First-principles data

Compound, Space group, Case, Functional, Formation energy per atom [eV atom⁻¹]
Cu5O7, C2/c, -, r²SCAN, -0.62
PtMg3La3Ge2, P-62m, -, r²SCAN, -0.87
Ag2FeMg, Pmma, -, r²SCAN, -0.09
SnCu3O5, C2/c, -, r²SCAN+U, -1.07
Sc2Zn3LiS6, P3m1, -, r²SCAN+rVV10, -1.49
V2AcLi2O6, Pmma, -, r²SCAN, -2.80
IrBaRa2O6, C2/m, -, r²SCAN, -2.19
In3BiTe6, P-31c, -, r²SCAN+rVV10, -0.33
TcCa6O8, Fm-3m, -, r²SCAN, -2.95
Ge12Si5, Fd-3m, spin-unpolarized, r²SCAN, 0.06
NbMoFeRu3ZnSn, P4/nmm, -, PBEsol, -0.12
Fe9Ga7, Cmmm, -, r²SCAN, -0.07
HfGe2N4, Pbam, -, r²SCAN, -0.68
Mn6V8CaLiK16H48, Fm-3m, -, r²SCAN+rVV10, -0.26
BiB4N4, P21/c, -, vdW-DF3-opt2, -1.20
MgC, P21/m, -, r²SCAN+rVV10, 0.05